(001)-oriented rutile VO2 surface (P4_2/mnm), 4.2 Å thick film; GGA-PBEsol; work function: 4.78 eV; vs measured: VO2 (P21/c): work function = 4.81 eV
Cd4Zn4STe7 (P1), neutral Cd vacancy (site 3 of 4), 32-atom cell, from the pure elements; PET-OMAD-S (machine-learned potential); formation energy: 2.00 eV
(100)-oriented monoclinic Nb3CN2 surface (C2/m), 4.7 Å thick film; GGA-PBEsol; density of states within about 0.2 eV of the Fermi level: 0.533 states/eV per atom
BiSbSeTe2, Zn substituting for Sb in a sheet, 14.3% Zn; GGA-PBE; height between the outermost atoms: 7.254 Å; mean distance from the doped site to its 6 nearest neighbours: 3.254 Å; change in area per atom: -0.550 %